Simulation summary

With DFT (PBEsol), we obtain for Ba4GeP (P4/mmm) a bulk modulus B of 27 GPa.

Calculations on PdSrSb (P-6m2) with DFT (PBEsol) yield a bulk modulus B of 60 GPa.

With PET-OMAD-S (machine-learned potential), we obtain for TaB4 (P6_3/mmc) a bulk modulus B of 238 GPa.

With r2SCAN meta-GGA, we obtain for InBiTe2 (R3m) a bulk modulus B of 21 GPa.

With DFT (PBEsol), we obtain for Hg3PI3 (Pm) a bulk modulus B of 17 GPa.

With r2SCAN meta-GGA, we obtain for PtNiSc2Sb2 (P-4m2) a bulk modulus B of 117 GPa.

Calculations on Cd4HgSe2Te3 (Imm2) with DFT (PBEsol) yield a bulk modulus B of 45 GPa.

Calculations on SnZnLi2S4 (I-42m) with vdW-DF-C09 yield a bulk modulus B of 47 GPa.

Calculations on CdCa3F4Cl4 (Pm) with SevenNet-0+D3(BJ) (machine-learned potential) yield a bulk modulus B of 28 GPa.

Calculations on Al2CuAg (R3m) with DFT (PBEsol) yield a bulk modulus B of 113 GPa.

With DFT (PBEsol), we obtain for Bi2ZnCaSr (Cmc2_1) a bulk modulus B of 36 GPa.

With DFT (PBEsol), we obtain for SrKCO3F (P-6m2) a bulk modulus B of 49 GPa.

With PET-OMat-S (machine-learned potential), we obtain for Ta2CaO6 (P4/mmm) a bulk modulus B of 199 GPa.

Calculations on In4ZnMgO8 (R3m) with PET-MAD-S 1.6 (machine-learned potential) yield a bulk modulus B of 156 GPa.

With PET-MAD-S 1.6+D3(BJ) (machine-learned potential), we obtain for Rb4HCl3 (Cmmm) a bulk modulus B of 16 GPa.

Calculations on chalcopyrite CdSiP2 with DFT (PBEsol) yield a bulk modulus B of 83 GPa. In experiments on it, the bulk modulus is 97 GPa (chalcopyrite).